First-principles data

Calculations on Mg5PdIn (P4/mmm) with HSEsol yield a density of states within about 0.2 eV of the Fermi level of 0.281 states/eV per atom.
With PBEsol+SOC, we obtain for AuC2GeW4 (P-6m2) (same cell size and shape as Cr4AuGeC2) a density of states within about 0.2 eV of the Fermi level of 0.550 states/eV per atom.
With optPBE-vdW, we obtain for Ba2In4IrPt (Amm2) ([010] axis strained uniaxially by +1%) (remark: doubtful) a density of states within about 0.2 eV of the Fermi level of 0.423 states/eV per atom.
With r2SCAN, we obtain for MoPd8 (I4/mmm) ((001) in-plane biaxial strain of -0.75%) (remark: doubtful: the average over energy may be far from the value at the Fermi level itself, and can even change the other way) a density of states within about 0.2 eV of the Fermi level of 0.788 states/eV per atom.
With r2SCAN, we obtain for ordered Mg0.5Zn0.5Pt3 (Fm-3m) ((111) in-plane biaxial strain of -2.4%) a density of states within about 0.2 eV of the Fermi level of 0.827 states/eV per atom, an energy relative to the unstrained cell of 23.75 meV/atom and a mean in-plane stress, positive in tension of -11.36 GPa.
Calculations on CHf6N2 (P-31m) ((10-10) in-plane biaxial strain of -0.5%) with r2SCAN+SOC yield a density of states within about 0.2 eV of the Fermi level of 0.780 states/eV per atom, an energy relative to the unstrained cell of 1.010 meV/atom and a mean in-plane stress, positive in tension of -2.063 GPa.
Calculations on Au3Pt4 (R3) (same cell size and shape as Pt4Cu3) with PBEsol yield a density of states within about 0.2 eV of the Fermi level of 0.786 states/eV per atom.
With r2SCAN, we obtain for AlIn2O6Ti (R3) ((0001) in-plane biaxial strain of -2%) a density of states within about 0.2 eV of the Fermi level of 0.451 states/eV per atom, a spin polarisation near the Fermi level of 95.67 %, a largest spin moment on one atom of 0.803 μB, an energy relative to the unstrained cell of 11.77 meV/atom and a mean in-plane stress, positive in tension of -8.326 GPa.
Calculations on CdSeSnTe (Amm2) with HSE06 yield a density of states within about 0.2 eV of the Fermi level of 0.256 states/eV per atom and a mean Fermi velocity of 7.972 10⁵ m/s.
With OFR2, we obtain for Cr5Ir (P4/mmm) ((001) in-plane biaxial strain of -3%) (remark: doubtful) a density of states within about 0.2 eV of the Fermi level of 0.843 states/eV per atom, a spin polarisation near the Fermi level of 14.38 % and a largest spin moment on one atom of 1.018 μB.
Calculations on Co4Al3Ge (P4/mmm) (at 10 GPa) with LDA yield a density of states within about 0.2 eV of the Fermi level of 0.704 states/eV per atom, a spin polarisation near the Fermi level of 5.48 % and a largest spin moment on one atom of 0.261 μB.
Calculations on CdHf2Mo (P4/mmm) with revTPSS yield a density of states within about 0.2 eV of the Fermi level of 0.744 states/eV per atom and a mean Fermi velocity of 3.832 10⁵ m/s.
With LDA, we obtain for CaBe2Ge2-type Co2P2U a density of states within about 0.2 eV of the Fermi level of 1.586 states/eV per atom, a spin polarisation near the Fermi level of 69.19 % and a largest spin moment on one atom of 1.240 μB.
Calculations on C15 LaNi2 with PBEsol+SOC yield a density of states within about 0.2 eV of the Fermi level of 0.600 states/eV per atom.
Calculations on Ta5Sb (P-62m) with LDA yield a density of states within about 0.2 eV of the Fermi level of 0.868 states/eV per atom and an energy relative to the P2/m structure of 236.6 meV/atom.
Calculations on CuPdTi2 (Pm) with vdW-DF-cx yield a density of states within about 0.2 eV of the Fermi level of 1.041 states/eV per atom and a mean Fermi velocity of 2.547 10⁵ m/s.
With r2SCAN+D3(BJ), we obtain for AlBa6BiSb (P-6) a density of states within about 0.2 eV of the Fermi level of 0.917 states/eV per atom.
With HSE06+D3(BJ), we obtain for 1T-NbSe2 (P-3m1) (+2.4% uniaxial strain along [11-20]) a density of states within about 0.2 eV of the Fermi level of 0.447 states/eV per atom, a mean Fermi velocity of 6.044 10⁵ m/s, an energy relative to the unstrained cell of 5.004 meV/atom and a uniaxial stress, positive in tension of 3.274 GPa.
With r2SCAN, we obtain for CoPt2Si3Ti3 (P3m1) a density of states within about 0.2 eV of the Fermi level of 0.527 states/eV per atom.
With vdW-DF3-opt2, we obtain for rock salt CdTe (Fm-3m) ((111) in-plane biaxial strain of +1.5%) a density of states within about 0.2 eV of the Fermi level of 0.485 states/eV per atom, a mean Fermi velocity of 5.477 10⁵ m/s, an energy relative to the unstrained cell of 2.234 meV/atom and a mean in-plane stress, positive in tension of 1.001 GPa.
With LDA, we obtain for Ta2RuC (P63/mmc) (at 15 GPa) a density of states within about 0.2 eV of the Fermi level of 0.531 states/eV per atom.
With LDA, we obtain for SiSnTe3 (P-31m) ((0001) in-plane biaxial strain of +1.5%) a density of states within about 0.2 eV of the Fermi level of 0.454 states/eV per atom.
With WC, we obtain for Ag2Fe3Ge (R-3m) (remark: not the ground state) a density of states within about 0.2 eV of the Fermi level of 0.963 states/eV per atom, a spin polarisation near the Fermi level of -54.07 % and a largest spin moment on one atom of 2.343 μB.
Calculations on Mo2Te6W (C2/m) ((001) in-plane biaxial strain of +1.2%) with rVV10 (remark: doubtful: the average over energy may be far from the value at the Fermi level itself, and can even change the other way) yield a density of states within about 0.2 eV of the Fermi level of 0.598 states/eV per atom.
Calculations on Co3Pt2 (P-3m1) (+1.5% biaxial strain in the (0001) plane, other dimensions held) with PBEsol+SOC yield a density of states within about 0.2 eV of the Fermi level of 1.026 states/eV per atom, a largest spin moment on one atom of 1.837 μB and a largest orbital moment on one atom, in size of 0.105 μB.
With AM05, we obtain for Fe3C (R-3c) (spins up-up-down) a density of states within about 0.2 eV of the Fermi level of 1.250 states/eV per atom, a spin polarisation near the Fermi level of 9.59 %, a largest spin moment on one atom of 1.343 μB and an energy relative to the parallel start of 83.63 meV per Fe atom.
With revTPSS, we obtain for Heusler Co2FeIn (Fm-3m) a density of states within about 0.2 eV of the Fermi level of 0.384 states/eV per atom, a mean Fermi velocity of 5.165 10⁵ m/s, a spin polarisation near the Fermi level of 6.89 % and a largest spin moment on one atom of 2.815 μB.
Calculations on Ba3Cd2P4 (C2/m) with PBEsol yield a density of states within about 0.2 eV of the Fermi level of 0.319 states/eV per atom.
Calculations on Ba2CuCl6 (I4/mmm) with PBEsol yield a density of states within about 0.2 eV of the Fermi level of 0.330 states/eV per atom.
Calculations on Pt4NiCu5 (C2/m) with PBEsol yield a density of states within about 0.2 eV of the Fermi level of 0.926 states/eV per atom, a spin polarisation near the Fermi level of -15.20 % and a largest spin moment on one atom of 0.350 μB.
Calculations on Al2Dy6O (Fm-3m) with PBEsol yield a density of states within about 0.2 eV of the Fermi level of 3.783 states/eV per atom, a spin polarisation near the Fermi level of -81.43 % and a largest spin moment on one atom of 4.609 μB.
With PBEsol, we obtain for TiFe3PtNi (Amm2) (remark: doubtful) a density of states within about 0.2 eV of the Fermi level of 0.698 states/eV per atom, a spin polarisation near the Fermi level of -15.08 % and a largest spin moment on one atom of 2.327 μB.